Calculated properties

Task: estimate the r2SCAN result for the (111) ISF in Al (Fm-3m) (biaxially stretched by 2% in the plane) (remark: rough).
Answer: expansion normal to the fault plane 0.05 Å

Q: What does r2SCAN give for the single Shockley stacking fault (1SSF) (4,2) on the (0001) plane of SiC (P6_3mc) (6H stacking, Zhdanov indices ordered towards the Si face, biaxial ε∥ = −2%, negative for compression)?
A: The expansion normal to the fault plane is 0.00 Å and the change in electron potential energy across the fault in the direction of the cation face is 0.000 eV.

Task: estimate the r2SCAN result for the (111) coherent twin boundary in Au (Fm-3m) (remark: rough).
Answer: expansion normal to the fault plane 0.02 Å

Task: estimate the r2SCAN result for the I3 (T2) stacking fault on (0001) in Os (P63/mmc) (remark: rough).
Answer: expansion normal to the fault plane 0.08 Å

Task: estimate the r2SCAN result for the (110) generalized stacking fault at u = 0.5b (b = 1/2[1-11]) in a bcc W0.833Re0.167 random solid solution (segregation not included) (remark: rough).
Answer: fault-normal expansion 0.17 Å

Q: What does r2SCAN give for the generalized stacking fault at half of the 1/6[11-2] displacement on (111) in a random fcc Cu0.917Ag0.083 alloy (segregation not included) (remark: rough)?
A: The fault-normal expansion is 0.06 Å.

Task: estimate the r2SCAN result for the (111) coherent twin boundary in Al3Sc (Pm-3m) (biaxially stretched by 2% in the plane) (remark: rough).
Answer: expansion normal to the fault plane -0.06 Å

Q: What does r2SCAN give for the midpoint of the slip by 1/3[1-100] on (0001) in a random hcp Ru0.833Rh0.167 alloy (without segregation) (remark: rough)?
A: The fault-normal expansion is 0.10 Å.

Q: What does r2SCAN give for the intrinsic stacking fault on (111) in Ge (Fd-3m) (with 2×10²⁰ free holes per cm³)?
A: The expansion normal to the fault plane is 0.055 Å.

Q: What does r2SCAN give for the I2 stacking fault on (0001) in CdS (P6_3mc) (3% tensile strain normal to the plane, including the work done against the constant normal stress)?
A: The expansion normal to the fault plane is 0.01 Å and the change in electron potential energy across the fault in the direction of the cation face is -0.058 eV.

Task: estimate the r2SCAN result for the (111) coherent twin boundary in AlSb (F-43m) (rotational twin, εxx = εyy = +2% (x, y in the twin plane)).
Answer: expansion normal to the fault plane 0.021 Å and change in electron potential energy across the fault in the direction of the cation face 0.008 eV

Q: What does r2SCAN give for the hexagonal stacking inclusion, four layers thick, on (111) in Ag (Fm-3m) (two-interface total) (remark: rough)?
A: The expansion normal to the fault plane is 0.04 Å.